{"compound": "gas-phase ligand exchange MoH2(EtCp)2 + AlH3 → MoH3(EtCp) + AlH2(EtCp)", "method": "r2SCAN-D4//ωB97X-D3(BJ)", "remark": "not checked against measurements", "transition-state enthalpy at 298 K (relative to the separated reactants, singlet path, step 2 of 2) [kJ/mol]": 0.8}
{"compound": "gas-phase ligand exchange Ir(hfac)(CO)2 + Si2H6 → IrH(CO)2 + CF3C(O)CHC(CF3)OSiH2SiH3", "system": "hfac: hexafluoroacetylacetonate", "method": "r2SCAN-D4//ωB97X-D3(BJ)", "remark": "not checked against measurements; DFT didn't confirm the whole path; part of the path wasn't followed, so the barrier may be higher", "transition-state enthalpy at 298 K (relative to the separated reactants, singlet path, step 1 of 2) [kJ/mol]": 64.8}
{"compound": "gas-phase oxidative addition Mo(EtCp)2 + SiH4 → MoH(EtCp)2(SiH3)", "method": "ωB97M-V//ωB97X-D3(BJ)", "remark": "this method missed its lab check on activation energies; part of the path wasn't followed, so the barrier may be higher", "transition-state enthalpy at 298 K (relative to the separated reactants, triplet path) [kJ/mol]": 46.9}
{"compound": "gas-phase protolysis Pt(CH3)3Cp + HBr → Pt(CH3)2CpBr + CH4", "method": "PW6B95-D3(BJ)//ωB97X-D3(BJ)", "remark": "the same calculation in ωB97M-V missed its lab check on activation energies", "transition-state enthalpy at 298 K (relative to the separated reactants, singlet path, step 2 of 2) [kJ/mol]": 90.2}
{"compound": "gas-phase reaction CoCp(CO)2 + SiF(OSiH3)3 → CoF(CO)2 + Si(OSiH3)3(cyclo[CHCHCHCHCH])", "system": "second reactant: a molecular model of a fluoride; surface modeled: silica", "method": "r2SCAN-D4//ωB97X-D3(BJ)", "remark": "not checked against measurements; another of the model's groups binds in the highest saddle, which may lie too low", "transition-state enthalpy at 298 K (relative to the separated reactants, singlet path, step 2 of 2) [kJ/mol]": 195.0}
{"compound": "gas-phase protolysis Pt(CH3)2(cod) + PH3 → Pt(CH3)(PH2)(cod) + CH4", "system": "cod: 1,5-cyclooctadiene", "method": "r2SCAN-D4//ωB97X-D3(BJ)", "remark": "the same calculation in ωB97M-V missed its lab check on activation energies", "transition-state enthalpy at 298 K (relative to the separated reactants, singlet path, step 2 of 2) [kJ/mol]": 93.1}
{"compound": "gas-phase ligand exchange Cu(hfac)(cod) + AlH3 → CuH(cod) + AlH2(hfac)", "system": "cod: 1,5-cyclooctadiene, hfac: hexafluoroacetylacetonate", "method": "PBE0-D3(BJ)//ωB97X-D3(BJ)", "remark": "not checked against measurements", "transition-state enthalpy at 298 K (relative to the separated reactants, singlet path, step 2 of 2) [kJ/mol]": -126.7}
{"compound": "the gas-phase ligand exchange Ru(EtCp)(dmpd) + AlCl3 → Ru(EtCp)Cl + Al(dmpd)Cl2", "system": "dmpd: 2,4-dimethylpentadienyl", "method": "PW6B95-D3(BJ)//ωB97X-D3(BJ)", "remark": "not checked against measurements", "transition-state enthalpy at 298 K (relative to the separated reactants, singlet path, step 1 of 2) [kJ/mol]": -44.0}
{"compound": "gas-phase ligand exchange PtH2(CH3)Cp + BH3 → PtH3Cp + BH2CH3", "method": "PBE0-D3(BJ)//ωB97X-D3(BJ)", "remark": "not checked against measurements; a lower saddle may exist; part of the path wasn't followed, so the barrier may be higher", "transition-state enthalpy at 298 K (relative to the separated reactants, singlet path) [kJ/mol]": 50.5}
{"compound": "the gas-phase ligand exchange Ir(CH3)F5 + Al(CH3)3 → Ir(CH3)2F4 + Al(CH3)2F", "method": "r2SCAN-D4//ωB97X-D3(BJ)", "remark": "not checked against measurements; DFT didn't confirm the whole path; strong spin-orbit coupling is left out", "transition-state enthalpy at 298 K (relative to the separated reactants, quartet path, step 2 of 2) [kJ/mol]": -240.7}
{"compound": "the gas-phase protolysis Pt(CH3)2CpI + HI → Pt(CH3)CpI2 + CH4", "method": "ωB97M-V//ωB97X-D3(BJ)", "remark": "this method missed its lab check on activation energies", "transition-state enthalpy at 298 K (relative to the separated reactants, singlet path, step 1 of 2) [kJ/mol]": 111.9}
{"compound": "the gas-phase oxidative addition Mo(CO)5 + HBr → MoHBr(CO)5", "method": "PW6B95-D3(BJ)//ωB97X-D3(BJ)", "remark": "the same calculation in ωB97M-V missed its lab check on activation energies; part of the path wasn't followed, so the barrier may be higher", "transition-state enthalpy at 298 K (relative to the separated reactants, singlet path, step 2 of 2) [kJ/mol]": -34.3}
{"compound": "the gas-phase ligand exchange InCl3 + BBr3 → InBrCl2 + BBr2Cl", "method": "PW6B95-D3(BJ)//ωB97X-D3(BJ)", "remark": "not checked against measurements", "transition-state enthalpy at 298 K (relative to the separated reactants, singlet path, step 1 of 2) [kJ/mol]": -20.4}
{"compound": "gas-phase ligand exchange Co(acac)2 + AlH(CH3)2 → CoH(acac) + Al(acac)(CH3)2", "system": "acac: acetylacetonate", "method": "PBE0-D3(BJ)//ωB97X-D3(BJ)", "remark": "not checked against measurements", "transition-state enthalpy at 298 K (relative to the separated reactants, quartet path, step 2 of 2) [kJ/mol]": -100.9}
{"compound": "vapor-phase GeH₂ insertion into a bond of B(CH₃)₃ producing CH₃B(CH₃)GeH₂CH₃", "method": "PBE0-D3(BJ)//ωB97X-D3(BJ)", "remark": "the same calculation in ωB97M-V missed its lab check on activation energies", "transition-state enthalpy at 298 K (relative to the separated reactants, singlet path, step 2 of 2) [kJ/mol]": -70.8}
{"compound": "gas-phase ligand exchange MoHCp(CO)3 + AlCl3 → MoHCl(CO)3 + AlCpCl2", "method": "PW6B95-D3(BJ)//ωB97X-D3(BJ)", "remark": "not checked against measurements", "transition-state enthalpy at 298 K (relative to the separated reactants, singlet path, step 1 of 2) [kJ/mol]": 62.9}